DFT results

compound  case  method  remark  shortest Ga-C distance [Å]  Ga-O distance [Å]
gaseous GaMe3(thf)⁻  doublet, in loosely held pieces, anion of: trimethyl(tetrahydrofuran)gallium  ωB97X-D3(BJ)  the ion is at best metastable  2.035  5.550